Computed values

When strontium telluride (space group P6$_3$/mmc) is calculated with r2SCAN + SOC, the valence spin splitting is 0.00 meV, the valence spin splitting coefficient α is 0.00 eV Å, the conduction spin splitting is 0.00 meV and the conduction spin splitting coefficient α is 0.00 eV Å.

We ran r2SCAN + SOC on the rubidium thallium platinum oxide Rb$_2$Tl$_2$PtO$_6$ (space group C2/m) and found that its valence spin splitting is 0.00 meV, its valence spin splitting coefficient α is 0.00 eV Å, its conduction spin splitting is 0.00 meV and its conduction spin splitting coefficient α is 0.00 eV Å.

We ran r2SCAN + SOC on B$_4$F$_2$O$_6$Sr (space group P$\bar{1}$) and found that its valence spin splitting is 0.00 meV, its valence spin splitting coefficient α is 0.00 eV Å, its conduction spin splitting is 0.00 meV and its conduction spin splitting coefficient α is 0.00 eV Å.

We ran r2SCAN + SOC on C$_{12}$H$_{16}$O$_2$ (space group P2$_1$/c) and found that its valence spin splitting is 0.00 meV, its valence spin splitting coefficient α is 0.00 eV Å, its conduction spin splitting is 0.00 meV and its conduction spin splitting coefficient α is 0.00 eV Å.

When the yttrium indium gallium chloride YInGa$_2$Cl$_6$ (space group R3) is calculated with r2SCAN + SOC, the valence spin splitting is 0.00 meV and the conduction spin splitting is 48 meV.

When the strontium lead oxide Sr$_4$PbO$_6$ (space group R$\bar{3}$c) is calculated with r2SCAN + SOC, the valence spin splitting is 0.00 meV, the valence spin splitting coefficient α is 0.00 eV Å, the conduction spin splitting is 0.00 meV and the conduction spin splitting coefficient α is 0.00 eV Å.

We ran r2SCAN + SOC on copper zinc tin sulfide (space group P$\bar{4}$2m) and found that its valence spin splitting is 0.00 meV, its valence spin splitting coefficient α is 0.08 eV Å and its conduction spin splitting is 0.00 meV.

When the potassium lead zirconium oxide K$_2$PbZr$_3$O$_8$ (space group R3m) is calculated with r2SCAN + SOC, the valence spin splitting is 2 meV and the conduction spin splitting is 0.00 meV.